## strontium gallate (space group P6$_{3}$)
DFT-r2SCAN results
compression modulus: 80 GPa

## 1T-hafnium(IV) selenide (space group P-3m1), temperature: 600, bands: hse06, carriers: holes, doping: 19
phonons at Γ and the response to a field (r2SCAN+rVV10) results
static dielectric constant ε$_{s}$ (AMSET input): 31.3
effective polar-mode energy E$_{po}$: 26 meV

## chalcopyrite copper aluminium ditelluride
r2SCANh results
ΔE$_{f}$: -0.49 eV per atom

## gallium germanium telluride (space group R-3m)
DFT-r2SCAN results
compression modulus: 24 GPa